Ca3Nb3Ir6AlZn2 (F222) by GGA-PBEsol → energy of formation -0.4 eV/atom
Al5AsTe3Se (Imm2) by r²SCAN → density of states within about 0.4 eV of the Fermi level 0.328 states/eV per atom, highest zone-centre vibration of the computed cell 264.8 cm⁻¹
TaW2MoAs6 (Cm, monoclinic), neutral antisite tantalum on the arsenic sublattice (next to 1 As, 1 Mo, 2 Ta and 1 W), 30-atom simulation cell by HISS → density of states within about 0.4 eV of the Fermi level 0.256 states/eV per atom
Mg4CdHgSe6 (P1) by mBJ (remark: doubtful) → hole mass (harmonic mean over directions) 0.737 m_e